Relaxed structures from a DFT study of interstitial Zn near the interface of amorphous SiO2 on amorphous InGaZnO4 (model 2)

They can include metastable forms and reference structures, such as a clean host or a free molecule. Learned potentials proposed many of the starting structures, and made any amorphous part.

A periodic cell (Ga20In20O150Si35Zn21), relaxed in r2SCAN:
246
Lattice="11 0 0 0 11 0 0 0 26.7144" pbc="T T T"
O 4.767 3.208 0.003
In 0.007 9.062 0.046
In 8.452 5.854 0.13
O 3.518 9.081 0.1
Zn 9.048 1.196 0.25
O 7.014 1.505 0.202
Zn 10.761 3.542 0.63
O 7.249 4.014 0.584
O 6.708 6.952 0.725
O 6.811 9.523 0.899
Zn 5.915 0.21 0.976
O 9.765 10.57 0.993
Ga 2.564 10.535 1.084
Zn 2.69 7.583 1.216
O 9.736 7.823 1.263
Zn 2.383 2.564 1.75
O 3.983 6.263 1.68
O 4.25 0.053 1.779
O 9.573 2.438 1.802
O 1.465 9.19 1.796
O 1.053 4.085 2.036
O 1.653 0.858 2.147
O 9.12 5.364 2.112
In 8.505 9.273 2.258
Zn 10.734 6.611 2.358
Zn 10.594 0.752 2.455
In 7.938 3.482 2.606
In 5.754 6.679 2.581
O 1.52 6.861 2.935
O 3.555 3.342 2.999
In 2.867 5.269 3.178
O 6.651 2.054 3.395
O 7.503 7.683 3.436
Ga 4.619 10.291 3.456
O 8.978 10.863 3.541
Ga 1.675 8.617 3.62
O 6.799 5.116 3.668
O 3.584 8.78 3.675
O 6.423 10.243 3.75
In 0.101 3.624 3.829
Ga 8.529 6.033 3.85
Zn 4.869 2.438 4.041
Zn 1.976 0.836 4.228
O 0.215 1.647 4.255
O 9.188 4.118 4.418
O 4.494 6.295 4.397
O 10.102 6.812 4.41
O 3.921 0.654 4.476
Ga 7.412 0.719 4.451
O 0.975 10.035 4.605
O 1.594 4.679 5.07
Zn 6.946 8.73 5.099
Zn 10.108 0.109 5.154
Ga 5.776 5.215 5.361
Ga 3.781 7.766 5.414
O 1.855 7.809 5.535
O 4.62 3.697 5.614
O 8.678 1.401 5.679
O 5.07 9.079 5.933
Ga 2.823 3.641 6.089
In 0.261 6.399 6.112
O 6.74 6.83 6.136
O 8.381 9.603 6.075
O 2.458 1.819 6.235
O 6.214 1.031 6.275
In 9.058 3.335 6.443
Ga 1.153 9.486 6.448
In 4.34 0.145 6.52
O 7.05 4.308 6.461
O 0.027 10.961 6.908
O 4.103 6.695 6.968
O 9.587 5.386 7.09
O 10.995 3.038 7.248
Zn 7.91 0.482 7.322
Ga 0.957 1.471 7.306
Zn 6.181 2.754 7.34
O 2.743 9.929 7.257
Ga 7.8 5.891 7.35
Zn 5.624 7.854 7.469
O 10.924 8.342 7.454
Ga 9.119 8.895 7.56
O 2.796 4.151 7.879
O 1.213 6.204 8.106
O 8.058 2.388 8.155
Ga 3.102 6.041 8.315
Zn 0.712 4.342 8.445
O 8.314 7.484 8.459
O 4.467 0.671 8.629
O 8.453 10.198 8.753
Zn 3.389 2.548 8.924
O 1.735 1.435 8.976
O 5.486 8.828 9.04
O 5.41 3.077 9.114
O 7.254 5.322 9.073
Ga 0.727 7.805 9.249
In 3.571 9.784 9.179
O 2.677 7.797 9.544
O 4.293 5.806 9.733
Ga 8.613 2.753 9.859
Ga 5.742 4.695 9.932
Ga 8.821 6.137 9.876
O 9.975 1.529 9.984
Zn 9.963 10.588 9.981
O 0.607 9.546 10.052
In 7.191 8.959 10.202
O 1.054 3.874 10.328
O 10.51 6.927 10.338
Ga 0.692 2.017 10.351
O 9.295 4.386 10.491
In 5.205 1.321 10.565
O 3.577 2.69 10.971
O 7.395 2.08 11.137
Ga 3.744 7.098 11.058
O 3.561 10.679 11.094
O 8.032 7.169 11.233
O 6.197 10.568 11.334
O 8.876 9.759 11.469
Ga 2.483 3.986 11.636
Zn 10.752 4.834 11.724
O 6.041 4.757 11.772
O 5.384 7.759 11.772
In 1.625 10.162 11.819
O 0.812 1.081 11.89
O 2.857 5.77 12.036
O 2.807 8.395 12.334
In 7.795 0.38 12.421
In 9.754 7.948 12.354
In 4.639 9.555 12.587
Zn 6.996 3.307 12.676
In 6.86 6.427 12.795
O 1.112 3.815 12.916
O 10.896 6.265 13.031
Zn 1.684 7.02 13.152
O 0.283 9.111 13.305
O 6.225 1.699 13.472
In 4.327 4.525 13.663
O 8.097 4.516 13.732
In 0.823 1.871 13.824
O 8.27 7.553 13.947
O 9.881 2.576 14.037
O 1.922 10.976 13.976
O 8.285 10.736 14.229
O 5.159 10.452 14.284
O 5.484 6.266 14.37
Si 0.864 9.933 14.608
Si 5.396 0.975 14.694
Zn 0.844 4.853 14.656
Si 8.991 3.662 14.794
O 3.969 1.75 14.929
O 1.93 6.424 15.121
O 1.713 3.1 15.34
O 10.737 10.911 15.252
O 3.904 8.111 15.441
Si 8.108 7.823 15.545
Si 9.164 10.557 15.527
Si 5.252 7.241 15.653
O 1.429 8.945 15.732
O 7.986 2.955 15.849
O 10.019 4.645 15.768
O 6.547 8.18 15.834
Si 3.132 2.654 15.969
Si 2.424 7.702 16
O 9.102 9.004 16.007
O 6.171 1.107 16.127
O 4.08 3.956 16.278
O 8.425 6.53 16.473
O 8.7 0.515 16.731
Si 7.563 1.653 16.725
O 4.999 6.325 16.954
Si 9.449 5.476 17.124
O 2.814 1.86 17.32
Si 4.749 4.828 17.47
O 2.519 7.513 17.594
O 6.161 4.281 17.944
O 10.558 6.232 18.035
O 8.744 4.453 18.139
O 0.588 0.783 18.33
O 7.468 2.117 18.273
Si 1.892 1.75 18.619
Si 7.441 3.673 18.693
O 3.725 4.762 18.699
O 1.353 3.174 19.17
Si 2.556 7.899 19.162
O 9.832 9.752 19.25
Si 10.793 0.046 19.541
O 2.988 9.426 19.451
Si 10.83 6.545 19.632
O 2.878 1.068 19.709
O 1.094 7.536 19.733
O 3.606 7.008 19.99
Si 3.784 5.423 20.177
O 9.874 1.127 20.343
O 7.362 3.84 20.285
O 0.09 5.127 20.393
O 9.649 7.396 20.373
Si 2.564 10.654 20.425
Si 1.215 3.962 20.584
Si 9.264 8.962 20.592
O 0.964 10.565 20.569
O 5.209 5.244 20.854
O 2.597 4.707 20.999
O 7.678 9.027 20.973
Si 6.451 4.446 21.475
O 0.935 2.839 21.721
Si 9.377 0.571 21.791
O 9.82 9.958 21.813
O 7.756 0.528 21.886
O 3.23 10.689 21.873
Si 7.216 10.008 22.213
O 5.837 3.212 22.312
O 5.624 9.889 22.292
O 7.287 5.483 22.351
O 10.039 1.489 22.939
Si 4.379 10.637 22.989
Si 0.456 2.26 23.15
O 9.615 5.008 23.412
O 8.818 7.423 23.373
O 4.905 1.072 23.514
Si 8.261 5.902 23.564
Si 5.308 2.619 23.691
O 7.827 9.743 23.699
O 1.391 1.236 24.018
O 3.949 3.361 24.23
O 0.474 3.491 24.182
O 0.954 6.01 24.283
O 3.789 9.844 24.256
Si 8.872 8.696 24.376
Si 10.786 4.9 24.496
O 6.468 2.867 24.808
O 3.256 7.306 24.824
O 10.311 9.207 24.822
O 7.591 5.675 24.985
Si 3.994 8.665 25.333
Si 2.061 6.373 25.406
O 5.593 8.406 25.427
Si 1.209 1.288 25.647
Si 3.465 3.533 25.759
O 8.167 8.232 25.789
O 2.733 4.956 25.955
O 10.258 4.915 26.051
O 10.796 1.866 26.188
O 2.39 2.361 26.271
O 1.529 10.826 26.254
Si 6.384 2.964 26.429
Si 6.739 8.299 26.535
O 1.31 7.174 26.592

A periodic cell (Ga20In20O150Si35Zn21, charge +1, net moment 1 μB), relaxed in r2SCAN:
246
Lattice="11 0 0 0 11 0 0 0 26.7144" pbc="T T T"
O 4.763 3.207 0.009
In 0.006 9.053 0.033
In 8.453 5.857 0.129
O 3.513 9.086 0.083
Zn 9.046 1.193 0.247
O 7.013 1.51 0.204
Zn 10.762 3.538 0.626
O 7.247 4.019 0.593
O 6.709 6.955 0.728
Zn 5.901 0.205 0.941
O 6.8 9.52 0.902
O 9.763 10.562 0.989
Ga 2.562 10.531 1.073
Zn 2.697 7.586 1.207
O 9.736 7.81 1.256
Zn 2.388 2.563 1.741
O 3.977 6.265 1.695
O 4.247 0.05 1.775
O 9.583 2.436 1.82
O 1.475 9.182 1.8
O 1.054 4.086 2.037
O 1.649 0.855 2.144
O 9.117 5.362 2.125
In 8.504 9.259 2.242
Zn 10.597 0.739 2.444
Zn 10.735 6.601 2.352
In 7.937 3.482 2.603
In 5.755 6.673 2.583
O 3.532 3.328 3.031
O 1.509 6.853 2.957
In 2.858 5.263 3.182
O 6.652 2.054 3.401
O 7.497 7.68 3.442
Ga 4.614 10.289 3.448
O 8.986 10.841 3.539
Ga 1.68 8.61 3.62
O 6.797 5.111 3.683
O 3.587 8.776 3.698
In 0.093 3.603 3.815
O 6.413 10.234 3.769
Ga 8.525 6.032 3.856
Zn 4.869 2.428 4.048
Zn 1.977 0.817 4.203
O 0.225 1.634 4.276
Ga 7.43 0.704 4.414
O 9.191 4.11 4.433
O 4.489 6.285 4.417
O 10.088 6.811 4.437
O 3.912 0.645 4.477
O 0.976 10.02 4.615
O 1.578 4.66 5.096
Zn 6.931 8.72 5.1
Zn 10.119 0.106 5.154
Ga 5.775 5.205 5.369
Ga 3.779 7.751 5.433
O 4.625 3.684 5.635
O 1.855 7.795 5.561
O 8.661 1.375 5.674
O 5.063 9.064 5.969
Ga 2.826 3.629 6.097
In 0.258 6.375 6.11
O 8.357 9.588 6.094
O 6.743 6.816 6.161
O 6.184 1.026 6.31
O 2.487 1.802 6.282
In 9.05 3.31 6.436
In 4.316 0.139 6.525
O 7.044 4.296 6.485
Ga 1.152 9.463 6.454
O 0.026 10.939 6.923
O 4.104 6.681 7.004
O 9.581 5.356 7.152
Zn 7.877 0.444 7.298
Ga 0.968 1.443 7.313
Zn 6.162 2.741 7.344
O 10.975 2.99 7.268
O 2.73 9.918 7.288
Ga 7.782 5.857 7.377
Zn 5.628 7.844 7.484
O 10.916 8.324 7.474
Ga 9.112 8.867 7.558
O 2.791 4.133 7.898
O 8.046 2.366 8.148
O 1.208 6.193 8.116
Ga 3.093 6.021 8.334
Zn 0.69 4.334 8.402
O 8.308 7.462 8.486
O 4.46 0.64 8.666
O 8.445 10.175 8.755
Zn 3.396 2.518 8.924
O 1.736 1.429 9.001
O 5.399 3.05 9.144
O 7.2 5.32 9.129
O 5.467 8.748 9.104
In 3.574 9.747 9.192
Ga 0.723 7.783 9.251
O 2.674 7.754 9.587
Ga 8.606 2.737 9.834
O 4.218 5.734 9.816
Ga 8.815 6.119 9.878
Zn 9.976 10.563 9.946
O 9.953 1.505 10.008
Ga 5.7 4.66 9.979
O 0.613 9.522 10.07
In 7.215 8.942 10.188
Ga 0.664 2.006 10.345
O 1.02 3.88 10.304
O 10.511 6.903 10.358
O 9.256 4.366 10.521
In 5.2 1.289 10.584
O 3.616 2.723 11.046
O 7.394 2.069 11.123
Ga 3.757 7.081 11.103
O 3.572 10.651 11.119
O 8.039 7.149 11.246
O 6.21 10.536 11.346
O 8.901 9.739 11.458
Ga 2.426 3.978 11.573
Zn 10.719 4.816 11.733
In 1.632 10.166 11.824
O 0.82 1.088 11.893
O 5.95 4.722 11.881
O 5.388 7.712 11.855
O 3.008 5.67 12.216
In 9.786 7.943 12.331
O 2.811 8.353 12.326
In 7.823 0.366 12.385
In 4.659 9.539 12.609
Zn 7.089 3.284 12.653
In 6.919 6.416 12.827
O 1.125 3.813 12.898
O 10.927 6.245 13.036
Zn 1.68 7.058 13.205
O 0.318 9.088 13.316
O 6.207 1.724 13.427
In 4.39 4.619 13.569
O 8.107 4.547 13.709
In 0.818 1.88 13.825
O 8.328 7.545 13.946
O 9.882 2.62 14.022
O 1.923 10.991 13.978
O 8.261 10.732 14.204
O 5.063 10.52 14.29
O 5.503 6.203 14.395
Zn 0.798 4.888 14.644
Si 0.87 9.946 14.614
Si 5.364 1.039 14.658
O 3.968 1.906 14.842
Si 8.988 3.693 14.795
O 1.915 6.443 15.133
O 10.722 10.927 15.216
O 1.688 3.16 15.319
O 3.908 8.085 15.395
Si 8.125 7.839 15.535
Si 9.148 10.576 15.503
Si 5.261 7.239 15.65
O 6.549 8.196 15.74
O 1.447 8.973 15.745
O 7.96 2.983 15.817
O 9.998 4.677 15.766
Si 3.119 2.748 15.937
Si 2.43 7.718 16.007
O 9.099 9.029 16.002
O 6.13 1.165 16.093
O 4.052 4.083 16.193
O 8.408 6.558 16.483
O 8.672 0.545 16.686
Si 7.534 1.681 16.699
O 5.056 6.372 16.983
Si 9.431 5.5 17.136
O 2.843 1.941 17.285
Si 4.746 4.867 17.453
O 2.564 7.537 17.592
O 6.129 4.245 17.911
O 10.553 6.243 18.032
O 8.71 4.472 18.126
O 7.464 2.123 18.25
O 0.62 0.807 18.297
Si 1.92 1.778 18.592
Si 7.418 3.673 18.686
O 3.709 4.794 18.666
O 1.368 3.187 19.162
Si 2.58 7.917 19.167
O 9.867 9.774 19.226
Si 10.821 0.075 19.519
O 3.013 9.442 19.453
Si 10.843 6.56 19.63
O 2.924 1.082 19.652
O 1.112 7.545 19.712
O 3.626 7.02 19.99
Si 3.789 5.433 20.162
O 9.893 1.151 20.316
O 7.35 3.831 20.275
O 0.099 5.139 20.384
O 9.668 7.42 20.362
Si 2.596 10.688 20.407
O 0.996 10.612 20.548
Si 1.223 3.973 20.579
Si 9.287 8.989 20.57
O 5.217 5.232 20.82
O 7.7 9.052 20.945
O 2.606 4.718 20.986
Si 6.445 4.438 21.472
O 0.952 2.853 21.718
Si 9.392 0.593 21.765
O 9.845 9.984 21.787
O 7.772 0.545 21.862
O 3.259 10.748 21.855
Si 7.232 10.026 22.191
O 5.825 3.209 22.31
O 5.639 9.903 22.271
O 7.28 5.474 22.35
O 10.047 1.507 22.919
Si 4.398 10.646 22.979
Si 0.464 2.271 23.145
O 9.607 5.009 23.417
O 8.803 7.423 23.366
O 4.931 1.065 23.543
Si 8.252 5.902 23.564
Si 5.311 2.619 23.698
O 7.843 9.757 23.677
O 1.39 1.241 24.018
O 3.946 3.353 24.233
O 0.474 3.495 24.184
O 3.789 9.829 24.223
O 0.945 6.014 24.288
Si 8.869 8.699 24.365
Si 10.779 4.902 24.498
O 6.471 2.887 24.811
O 3.253 7.3 24.822
O 10.313 9.197 24.812
O 7.585 5.682 24.989
Si 3.991 8.664 25.315
Si 2.058 6.37 25.406
O 5.589 8.407 25.422
Si 1.204 1.288 25.645
Si 3.462 3.53 25.76
O 8.162 8.249 25.784
O 2.729 4.954 25.958
O 10.254 4.914 26.056
O 10.791 1.865 26.192
O 2.387 2.358 26.278
O 1.519 10.824 26.252
Si 6.382 2.971 26.431
Si 6.734 8.299 26.529
O 1.311 7.171 26.598

A periodic cell (Ga20In20O150Si35Zn21, charge -1, net moment 1 μB), relaxed in r2SCAN:
246
Lattice="11 0 0 0 11 0 0 0 26.7144" pbc="T T T"
In 0.005 9.054 0.043
In 8.46 5.87 0.146
O 3.508 9.076 0.089
Zn 9.043 1.183 0.244
O 7.01 1.503 0.181
Zn 10.751 3.534 0.637
O 7.246 4.019 0.574
O 6.702 6.963 0.716
O 6.811 9.537 0.894
Zn 5.928 0.233 1.022
O 9.764 10.556 0.985
Ga 2.559 10.533 1.08
Zn 2.682 7.579 1.22
O 9.725 7.797 1.237
O 3.978 6.262 1.673
O 4.244 0.045 1.777
O 9.553 2.423 1.78
Zn 2.37 2.56 1.77
O 1.457 9.186 1.787
O 1.042 4.073 2.036
O 1.642 0.852 2.135
O 9.114 5.353 2.115
In 8.504 9.261 2.258
Zn 10.721 6.605 2.371
Zn 10.58 0.754 2.457
In 7.932 3.475 2.605
In 5.747 6.683 2.58
O 1.515 6.859 2.925
O 3.58 3.35 2.966
In 2.869 5.268 3.182
O 6.641 2.03 3.363
O 7.501 7.678 3.431
Ga 4.609 10.281 3.458
O 8.972 10.858 3.534
Ga 1.666 8.611 3.621
O 6.786 5.11 3.664
O 3.575 8.772 3.666
O 6.416 10.236 3.74
In 0.105 3.634 3.854
Ga 8.518 6.022 3.86
Zn 4.865 2.432 4.032
Zn 1.964 0.827 4.23
O 0.207 1.645 4.245
Ga 7.401 0.714 4.45
O 9.173 4.114 4.417
O 4.488 6.293 4.4
O 10.094 6.812 4.406
O 3.911 0.653 4.466
O 0.964 10.032 4.601
O 1.61 4.68 5.07
Zn 6.942 8.726 5.098
Zn 10.1 0.105 5.153
Ga 5.771 5.212 5.361
Ga 3.775 7.762 5.417
O 1.852 7.809 5.532
O 4.623 3.684 5.61
O 8.672 1.401 5.672
O 5.063 9.078 5.928
Ga 2.827 3.633 6.093
In 0.256 6.396 6.114
O 6.74 6.833 6.135
O 8.377 9.603 6.074
O 2.455 1.81 6.235
O 6.21 1.028 6.261
In 9.052 3.332 6.446
Ga 1.149 9.48 6.45
In 4.328 0.15 6.516
O 7.043 4.311 6.467
O 0.02 10.957 6.908
O 4.103 6.694 6.975
O 9.581 5.381 7.106
O 10.993 3.031 7.241
Zn 7.9 0.481 7.318
Ga 0.955 1.463 7.308
Zn 6.17 2.752 7.335
O 2.736 9.927 7.259
Ga 7.795 5.893 7.354
Zn 5.621 7.86 7.469
O 10.924 8.338 7.46
Ga 9.122 8.898 7.559
O 2.797 4.145 7.882
O 1.215 6.205 8.117
O 8.05 2.385 8.156
Ga 3.102 6.035 8.321
Zn 0.703 4.343 8.431
O 8.32 7.489 8.47
O 4.468 0.672 8.626
O 8.454 10.203 8.753
Zn 3.393 2.542 8.925
O 1.735 1.428 8.979
O 5.413 3.077 9.118
O 7.242 5.335 9.081
O 5.482 8.822 9.051
In 3.57 9.785 9.18
Ga 0.727 7.798 9.258
O 2.678 7.796 9.559
O 4.283 5.796 9.749
Ga 8.611 2.751 9.858
Ga 5.739 4.693 9.938
Ga 8.816 6.138 9.879
O 9.977 1.531 9.976
Zn 9.966 10.59 9.978
O 0.601 9.537 10.065
In 7.203 8.965 10.194
Ga 0.692 2.02 10.348
O 1.043 3.881 10.318
O 10.519 6.907 10.36
O 9.279 4.387 10.501
In 5.209 1.318 10.564
O 3.568 2.699 10.975
O 7.407 2.077 11.149
Ga 3.74 7.102 11.063
O 3.565 10.686 11.101
O 8.037 7.172 11.244
O 6.21 10.561 11.348
O 8.894 9.761 11.48
Ga 2.472 3.999 11.618
Zn 10.754 4.863 11.7
O 6.043 4.755 11.784
O 5.377 7.748 11.794
In 1.627 10.165 11.821
O 0.808 1.082 11.89
O 2.851 5.777 12.047
O 2.808 8.407 12.349
In 7.812 0.376 12.431
In 9.761 7.95 12.36
In 4.651 9.563 12.585
Zn 7.013 3.304 12.674
In 6.857 6.434 12.797
O 1.103 3.821 12.904
O 10.902 6.262 13.055
Zn 1.686 7.038 13.159
O 0.29 9.11 13.33
O 6.248 1.7 13.499
In 4.336 4.519 13.64
In 0.834 1.887 13.814
O 8.103 4.505 13.751
O 8.276 7.544 13.964
O 1.912 10.996 13.993
O 9.886 2.558 14.068
O 5.153 10.454 14.298
O 8.277 10.72 14.251
O 5.497 6.259 14.389
Zn 0.832 4.876 14.623
Si 0.865 9.944 14.624
Si 5.402 0.975 14.703
Si 8.994 3.651 14.809
O 3.976 1.755 14.931
O 1.923 6.437 15.134
O 1.722 3.124 15.332
O 10.731 10.901 15.283
O 3.912 8.11 15.456
Si 9.159 10.545 15.546
Si 8.109 7.815 15.558
Si 5.258 7.236 15.663
O 10.021 4.64 15.781
O 1.447 8.965 15.752
O 7.993 2.949 15.874
O 6.551 8.178 15.854
Si 3.136 2.667 15.959
Si 2.428 7.709 16.007
O 9.101 8.992 16.033
O 6.164 1.105 16.148
O 4.093 3.954 16.294
O 8.421 6.522 16.493
Si 7.56 1.645 16.74
O 8.69 0.5 16.754
O 5.003 6.33 16.973
Si 9.452 5.469 17.131
O 2.806 1.867 17.307
Si 4.758 4.83 17.478
O 2.52 7.512 17.603
O 6.173 4.29 17.957
O 10.562 6.231 18.04
O 8.757 4.447 18.156
O 0.587 0.788 18.323
O 7.465 2.114 18.289
Si 1.891 1.756 18.607
Si 7.449 3.671 18.703
O 3.734 4.759 18.71
O 1.354 3.178 19.166
Si 2.557 7.899 19.168
O 9.837 9.752 19.244
Si 10.793 0.049 19.533
O 2.99 9.427 19.457
Si 10.832 6.546 19.635
O 2.879 1.071 19.696
O 1.095 7.538 19.742
O 3.604 7.008 20.001
Si 3.787 5.424 20.185
O 9.871 1.13 20.331
O 7.367 3.844 20.295
O 0.093 5.128 20.398
O 9.649 7.398 20.373
Si 2.565 10.662 20.42
Si 1.216 3.961 20.584
Si 9.265 8.964 20.586
O 0.965 10.573 20.563
O 5.21 5.249 20.866
O 2.598 4.704 21.003
O 7.678 9.031 20.96
Si 6.45 4.444 21.483
O 0.934 2.83 21.711
Si 9.372 0.576 21.78
O 9.819 9.965 21.803
O 7.751 0.532 21.865
O 3.233 10.705 21.866
Si 7.213 10.012 22.202
O 5.831 3.203 22.303
O 5.621 9.889 22.279
O 7.282 5.478 22.365
O 10.029 1.496 22.926
Si 4.379 10.636 22.986
Si 0.452 2.259 23.145
O 9.619 5.022 23.408
O 8.803 7.433 23.361
O 4.913 1.066 23.515
Si 8.263 5.909 23.571
Si 5.308 2.617 23.691
O 7.831 9.757 23.684
O 1.382 1.23 24.006
O 3.946 3.355 24.219
O 0.472 3.494 24.166
O 3.781 9.834 24.24
O 0.959 6.007 24.274
Si 8.868 8.704 24.37
Si 10.787 4.902 24.496
O 6.472 2.878 24.796
O 3.262 7.3 24.81
O 10.312 9.203 24.809
O 7.604 5.687 24.994
Si 3.991 8.663 25.328
Si 2.066 6.37 25.399
O 5.591 8.418 25.418
Si 1.206 1.283 25.64
Si 3.462 3.525 25.752
O 8.157 8.255 25.777
O 2.736 4.952 25.942
O 10.261 4.911 26.047
O 10.79 1.861 26.169
O 1.53 10.821 26.241
O 2.387 2.355 26.252
Si 6.387 2.966 26.422
Si 6.734 8.314 26.533
O 1.313 7.174 26.577
O 4.767 3.202 26.701

A periodic cell (Ga20In20O150Si35Zn21, charge +2), relaxed in r2SCAN:
246
Lattice="11 0 0 0 11 0 0 0 26.7144" pbc="T T T"
O 4.773 3.192 0.021
In 0.018 9.041 0.006
In 8.474 5.872 0.114
O 3.532 9.05 0.109
Zn 9.059 1.185 0.232
O 7.04 1.518 0.209
Zn 10.786 3.533 0.577
O 7.256 4.029 0.585
O 6.714 6.948 0.731
Zn 5.915 0.207 0.917
O 6.803 9.516 0.887
O 9.772 10.55 0.963
Ga 2.571 10.508 1.067
Zn 2.696 7.562 1.205
O 9.745 7.795 1.23
Zn 2.401 2.537 1.714
O 3.98 6.243 1.701
O 4.258 0.048 1.751
O 9.628 2.451 1.83
O 1.477 9.165 1.797
O 1.087 4.088 1.984
O 1.658 0.834 2.14
O 9.142 5.357 2.105
In 8.511 9.239 2.205
Zn 10.755 6.601 2.32
Zn 10.617 0.707 2.409
In 7.939 3.477 2.563
In 5.751 6.676 2.577
O 1.509 6.841 2.972
O 3.484 3.282 3.077
In 2.846 5.236 3.154
O 6.659 2.029 3.334
O 7.503 7.667 3.425
Ga 4.612 10.259 3.408
O 8.984 10.816 3.498
O 6.799 5.101 3.647
Ga 1.697 8.604 3.608
In 0.056 3.564 3.699
O 3.6 8.745 3.701
Ga 8.54 6.032 3.819
O 6.404 10.2 3.759
Zn 4.887 2.386 3.995
Zn 1.98 0.836 4.205
O 0.212 1.626 4.252
O 3.919 0.617 4.449
Ga 7.429 0.679 4.353
O 9.196 4.123 4.397
O 10.087 6.826 4.43
O 4.463 6.244 4.451
O 0.987 10.011 4.604
O 1.564 4.642 5.042
Zn 10.121 0.087 5.103
Zn 6.939 8.702 5.087
Ga 5.794 5.166 5.316
Ga 3.777 7.707 5.467
O 8.668 1.372 5.594
O 4.672 3.627 5.604
O 1.863 7.789 5.576
Ga 2.83 3.589 5.999
In 0.339 6.313 6.012
O 5.066 9.016 5.976
O 6.71 6.813 6.115
O 8.373 9.602 6.06
O 6.206 1.012 6.218
O 2.415 1.786 6.214
In 9.041 3.282 6.356
O 7.096 4.311 6.446
Ga 1.169 9.501 6.434
In 4.364 0.071 6.453
O 0.001 10.963 6.896
O 9.605 5.385 7.104
O 4.043 6.695 7.126
Zn 7.882 0.458 7.214
Zn 6.154 2.743 7.218
Ga 0.898 1.508 7.286
O 10.919 3.055 7.3
Ga 7.798 5.898 7.298
O 2.739 9.936 7.274
Zn 5.626 7.792 7.502
O 10.971 8.393 7.514
Ga 9.168 8.938 7.524
O 2.881 4.036 7.786
O 8.079 2.328 8.098
O 1.158 6.127 8.166
Ga 3.012 5.804 8.306
O 8.329 7.53 8.388
O 4.508 0.69 8.55
Zn 10.958 4.564 8.493
Zn 3.362 2.397 8.704
O 8.476 10.249 8.713
O 1.659 1.376 8.966
O 5.594 3.132 9.036
O 7 5.595 9.045
O 5.479 8.845 9.034
Ga 0.719 7.822 9.186
In 3.603 9.819 9.159
O 2.57 7.917 9.654
Ga 8.598 2.767 9.784
Ga 8.596 6.281 9.836
Ga 5.646 4.716 9.92
Zn 9.92 10.799 9.926
O 9.382 4.514 10.043
O 3.918 5.553 10.005
O 10.046 1.688 10.075
In 7.161 9.171 10.13
O 10.433 6.922 10.222
In 5.321 1.456 10.407
Ga 0.802 2.163 10.36
O 0.274 9.416 10.384
O 1.143 4.014 10.516
O 3.649 2.68 10.645
O 3.456 10.717 11.036
O 7.433 2.185 11.154
Ga 3.439 7.237 11.205
Ga 2.898 4.21 11.313
Zn 10.92 5.262 11.281
O 7.954 7.349 11.263
O 6.119 10.696 11.308
O 8.756 9.998 11.419
O 5.146 7.875 11.737
O 6.09 4.819 11.75
O 0.999 1.296 11.92
In 9.874 8.293 11.897
In 1.558 10.314 11.861
O 2.615 5.926 12.243
In 7.681 0.48 12.509
O 2.675 8.562 12.471
In 4.528 9.738 12.558
Zn 6.969 3.414 12.729
In 6.47 6.615 12.712
O 10.723 6.441 12.81
O 2.894 3.506 13.02
Zn 1.424 7.328 13.367
O 0.182 9.139 13.391
O 6.233 1.812 13.528
In 1.467 2.129 13.777
O 8.387 4.118 13.868
O 1.818 0.033 14.046
Zn 9.496 5.724 14.029
O 10.506 2.642 14.117
O 8.063 7.039 14.086
O 5.233 10.517 14.245
In 3.181 5.046 14.323
O 8.2 10.662 14.25
O 5.053 6.275 14.37
Si 5.411 1.034 14.721
Si 0.727 10.036 14.689
O 3.945 1.717 14.973
Si 9.366 3.331 14.952
O 2.001 6.592 15.135
O 2.01 3.433 15.417
O 10.558 10.854 15.413
Si 7.984 7.598 15.639
O 3.891 8.308 15.639
Si 9.027 10.349 15.567
Si 5.114 7.266 15.697
O 9.957 4.686 15.826
O 6.471 8.118 15.781
O 9.086 8.738 15.824
O 1.354 9.025 15.769
O 8.478 2.439 15.927
Si 3.278 2.694 16.077
Si 2.399 7.866 16.108
O 6.154 1.221 16.151
O 4.346 3.949 16.228
O 8.298 6.41 16.686
Si 7.602 1.413 16.834
O 8.386 0.012 16.892
O 4.975 6.334 16.999
Si 9.444 5.402 17.259
O 2.84 1.893 17.365
Si 4.91 4.811 17.505
O 2.42 7.57 17.668
O 6.355 4.314 17.919
O 10.518 6.233 18.131
O 8.886 4.252 18.217
O 0.605 0.757 18.347
O 7.479 2.011 18.322
Si 1.893 1.736 18.657
O 3.852 4.63 18.688
Si 7.523 3.566 18.751
O 1.341 3.159 19.183
Si 2.548 7.879 19.256
O 9.866 9.712 19.281
Si 10.804 0.023 19.569
O 3.012 9.386 19.577
O 2.896 1.044 19.718
Si 10.826 6.527 19.733
O 3.644 6.924 19.924
O 1.108 7.493 19.858
Si 3.827 5.348 20.156
O 9.866 1.108 20.342
O 7.383 3.749 20.326
O 0.087 5.094 20.459
O 9.644 7.38 20.453
Si 2.572 10.658 20.488
Si 1.219 3.934 20.607
Si 9.264 8.953 20.631
O 0.972 10.574 20.61
O 5.248 5.197 20.84
O 2.623 4.664 20.969
O 7.673 9.033 20.978
Si 6.465 4.391 21.497
O 0.964 2.804 21.735
Si 9.367 0.57 21.801
O 9.815 9.96 21.839
O 7.746 0.53 21.893
O 3.223 10.758 21.935
Si 7.201 10.011 22.218
O 5.824 3.166 22.32
O 5.607 9.891 22.294
O 7.295 5.439 22.358
O 10.032 1.491 22.943
Si 4.384 10.636 23.03
Si 0.458 2.241 23.16
O 9.627 5.01 23.402
O 8.797 7.417 23.361
O 4.938 1.042 23.604
Si 8.265 5.89 23.561
Si 5.316 2.599 23.717
O 7.809 9.74 23.706
O 1.39 1.212 24.024
O 3.952 3.344 24.241
O 0.475 3.473 24.19
O 0.971 5.992 24.276
O 3.777 9.818 24.271
Si 8.862 8.69 24.362
Si 10.795 4.892 24.483
O 6.481 2.889 24.817
O 3.267 7.272 24.837
O 10.308 9.195 24.799
O 7.6 5.665 24.986
Si 3.999 8.636 25.334
Si 2.067 6.344 25.409
O 5.597 8.384 25.415
Si 1.216 1.26 25.646
Si 3.471 3.513 25.767
O 8.172 8.224 25.788
O 2.728 4.929 25.976
O 10.267 4.917 26.041
O 10.806 1.843 26.196
O 2.402 2.329 26.281
O 1.528 10.794 26.251
Si 6.395 2.973 26.432
Si 6.739 8.286 26.523
O 1.311 7.149 26.596
